First-principles data

Crystal; System; Theory; Remark; Result
glassy SiO2; reaction Si-O + H2O → Si-OH + H-O of one molecule with one Si-O bond, scission of a representative 1.63 Å bond, with 4 O around the attacked silicon and 2 Si subtending 126° at the leaving oxygen; r2SCAN+rVV10; "barely checked against measurements; a learned potential made the glass; probably about 0.2 eV too low, to judge by coupled cluster on molecules"; "ΔE‡ (relative to the separated gas molecule and glass) 1.32 eV; E_a (from the molecule's lowest state next to the bond) 1.83 eV"
OH-terminated amorphous HfO2 (6.7 OH nm⁻²); "reaction [C4H9O3P]H* + Hf(OtBu)4 → [C4H9O3P]Hf(OtBu)3* + tBuOH (Hf(OtBu)4 = tetrakis(tert-butoxo)hafnium) at a full inhibitor layer of butylphosphonic acid (bound by BuPO3H2 + OH* → PC4H10O3* + H2O; 3.3 per nm²), less one molecule per cell,, simulation cell cross-section 1.19 nm²"; rev-vdW-DF2//r2SCAN+rVV10; "not checked against measurements; one patch of a glass that a learned potential made"; TS energy relative to separated reactants -0.18 eV
TiN (100), bare; "reaction Ru(dmbd)(CO)3 → Ru(CO)3* + dmbd* (Ru(dmbd)(CO)3 = tricarbonyl(2,3-dimethylbutadiene)ruthenium) at a full inhibitor layer of trimethoxy(propyl)silane (bound by Si(nPr)(OMe)3 → SiC5H13O2* + CH3O*; 1.7 per nm²), less one molecule per cell,, simulation cell cross-section 1.78 nm²"; r2SCAN+rVV10; "not checked against measurements; an unconfirmed saddle"; "TS energy relative to separated reactants -0.51 eV; ΔE‡ (from the adsorbed state) 1.20 eV; ΔE‡ shift of the TS level by the inhibitor (inhibited − uninhibited, best site on each) 0.54 eV"
bare (110) face of tungsten; "reaction [C2H3O2]* + HfCpCl3 → Cl* + [C2H3O2]Hf(C5H5)Cl2* (HfCpCl3 = trichloro(cyclopentadienyl)hafnium) at a full inhibitor layer of acetic acid (bound by AcOH → C2H3O2* + ½ H2; 7.4 per nm²), simulation cell cross-section 1.48 nm²"; optB88-vdW//r2SCAN+rVV10; "not checked against measurements; from a constrained structure, not a true saddle"; "TS energy relative to separated reactants 4.00 eV; ΔE‡ (from the adsorbed state) 4.70 eV"
bare (0001) face of ruthenium; "reaction [C2H5O]* + Ru(dmbd)(CO)3 → [C2H5O]Ru(dmbd)(CO)2* + CO (Ru(dmbd)(CO)3 = tricarbonyl(2,3-dimethylbutadiene)ruthenium) at a full inhibitor layer of ethanol (bound by EtOH → C2H5O* + ½ H2; 5.7 per nm²), less one molecule per cell,, simulation cell cross-section 1.57 nm²"; optB88-vdW//r2SCAN+rVV10; "not checked against measurements; the top may be a constrained point on the way into the layer"; TS energy relative to separated reactants 0.61 eV
glassy Al2O3; reaction Al-O + H2O → Al-OH + H-O of one molecule with one Al-O bond, for one representative 1.79 Å Al–O bond, attacked Al coordinated by 4 O, leaving O by 3 Al, at 125° and 134° to the breaking bond; r2SCAN+rVV10; "barely checked against measurements; a learned potential made the glass; other bonds change too; probably about 0.2 eV too low, to judge by coupled cluster on molecules; the search is unsure in glasses with a metal; the attacked bond doesn't fully break"; ΔE‡ (relative to the separated gas molecule and glass) 2.15 eV
bare Mo(110); "reaction Mo(cht)(CO)3 → Mo(cht)(CO)3* (between the inhibitors; Mo(cht)(CO)3 = tricarbonyl(cycloheptatriene)molybdenum) at a full inhibitor layer of bis(dimethylamino)dimethylsilane (bound by SiMe2(NMe2)2 → SiC6H17N2* + ½ H2; 2.0 per nm²), 1.54 nm² cell"; r2SCAN+rVV10; "not checked against measurements; the inhibitors move aside, over an unknown barrier; the top may be a constrained point on the way into the layer"; "TS energy relative to separated reactants 0.32 eV; ΔE‡ (from the adsorbed state) 1.05 eV"
Cu2O(100) model of the Cu native oxide, with 5.6 bridging OH sites per nm²; "reaction Zr(NMe2)4 → Zr(NMe2)3* + NMe2* (with further changes of bonds; Zr(NMe2)4 = tetrakis(dimethylamido)zirconium), simulation cell cross-section 1.43 nm²"; optB88-vdW//r2SCAN+rVV10; "r2SCAN+rVV10 missed its lab check on barriers; crowded by its periodic images; the saddle may be that of another motion"; TS energy relative to separated reactants -0.95 eV
OH-terminated amorphous TiO2 (4.1 OH nm⁻²); "reaction O-H* + MoO2Cl2 → O-MoO2Cl* + HCl at a full inhibitor layer of 3-hexyne (bound by hexyne + H* → C6H11*; 2.7 per nm²), less one molecule per cell,, simulation cell cross-section 1.46 nm²"; optB88-vdW//r2SCAN+rVV10; "not checked against measurements; an unconfirmed saddle; one patch of a glass that a learned potential made"; "TS energy relative to separated reactants -0.90 eV; ΔE‡ (from the adsorbed state) 0.09 eV; ΔE‡ shift of the TS level by the inhibitor (inhibited − uninhibited, best site on each) -0.12 eV"
amorphous SiOCN containing 11 atomic percent hydrogen (modeled as Si40O40N18C10H14); reaction Si-O + H2O → Si-OH + H-O of one molecule with one Si-O bond, scission of one 1.68 Å bond chosen for its low-lying transition state, with 2 O and 2 C around the attacked silicon and 2 Si subtending 133° at the leaving oxygen; r2SCAN+rVV10; "barely checked against measurements; the glass is a bond-switching model; probably about 0.2 eV too low, to judge by coupled cluster on molecules; the attacked bond doesn't fully break"; "ΔE‡ (relative to the separated gas molecule and glass) 0.36 eV; E_a (from the molecule's lowest state next to the bond) 0.66 eV"
glassy MgAl2O4; reaction Mg-O + H2O → Mg-OH + H-O of one molecule with one Mg-O bond, at a representative 2.05 Å Mg–O bond, with the attacked Mg coordinated by 5 O, and the leaving O by 3 Al and 1 Mg at 96°, 111° and 114° to that bond; r2SCAN on r2SCAN+rVV10 geometries; "barely checked against measurements; a learned potential made the glass; other bonds change too; probably about 0.2 eV too low, to judge by coupled cluster on molecules; the search is unsure in glasses with a metal; the attacked bond doesn't fully break"; ΔE‡ (relative to the separated gas molecule and glass) 0.96 eV
bare Cu(111); "reaction HfCp(NMe2)3 → Hf(C5H5)(NMe2)2* + NMe2* (HfCp(NMe2)3 = (cyclopentadienyl)tris(dimethylamido)hafnium) at a full inhibitor layer of acetylacetone (enol) (bound by Hacac → C5H7O2* + ½ H2; 2.7 per nm²), 1.48 nm² cell"; optB88-vdW//r2SCAN+rVV10; "not checked against measurements; a structure isn't fully relaxed; from a constrained structure, not a true saddle; the inhibitors move aside, over an unknown barrier"; "TS energy relative to separated reactants 1.39 eV; ΔE‡ (from the adsorbed state) 2.42 eV; ΔE‡ shift of the TS level by the inhibitor (inhibited − uninhibited, best site on each) 1.79 eV"